DFT results

## trigonal Ta₂WMoSe₈ (space group P3m1), I_Se (site 1 of 8), site fraction 1/24
optB88-vdW results
electronic DOS in a window of about ±0.4 eV centered on the Fermi energy: 0.340 states/eV per atom